First-principles data

When LuSF [R-3m] (at 600 K) is calculated with r²SCAN, the lattice thermal conductivity is 2.7 W/(m K), the isotopically pure lattice thermal conductivity is 2.7 W/(m K), the lattice thermal conductivity in 100 nm grains is 2.1 W/(m K), the lattice thermal diffusivity is 1.2 mm²/s, the isochoric heat capacity is 2.20 MJ/(m³ K) and the heat capacity weighted anharmonic linewidth percent of frequency is 7.3.
When tetragonal BaSr4Fe5O15 [P4/mmm] (T = 300 K) is calculated with r²SCAN+U, the median free path (heat carriers) is 11 nm, the median speed (heat carriers) is 3.7 km/s and the median lifetime (heat carriers) is 3.5 ps.
When tetragonal Ag2InGaTe4 [I-42m] is calculated with r²SCAN + SOC (remark: The undoped crystal's own electrons and holes change the coefficient by 10 μV/K or more up to 10¹⁸ per cm³ at 300 K, up to 10¹⁹ at 600 K and up to 10²⁰ at 900 K, and the second set's often at heavier doping and lower temperature too. Those values, of which some even have their sign reversed, hang on the gap, and on giving electrons and holes the same relaxation time. r2SCAN usually makes a gap too narrow. HSE06 gives these bands a gap of 0.43 eV), the undoped Seebeck coefficient (a, 300 K) is -106 μV/K, the undoped Seebeck coefficient (a, 600 K) is -115 μV/K, the undoped Seebeck coefficient (a, 900 K) is -114 μV/K, the undoped Seebeck coefficient (c, 300 K) is -109 μV/K, the undoped Seebeck coefficient (c, 600 K) is -106 μV/K and the undoped Seebeck coefficient (c, 900 K) is -97 μV/K.
When rhombohedral Sr3MgPtO6 [R-3c] is calculated with r²SCAN, the mean on site force constant (Sr) is 127 N/m, the mean on site force constant (Mg) is 137 N/m, the mean on site force constant (Pt) is 712 N/m and the mean on site force constant (O) is 174 N/m.